First-principles data

At the rev-vdW-DF2 level, an ordered monolayer of the alkyne C14H26 (R-C≡CH → RCC* + ½ H2, R = dodecyl) on bare Rh(111) (4.02 molecules per nm², 1 per cell) shows a number of gauche dihedrals in the tail chains of 0 per cell, an average number of bonds between adsorbate and surface, Nb of 5 per molecule and an average distance from the adsorbate's C to the surface Rh atoms it is bonded to of 2.10 Å.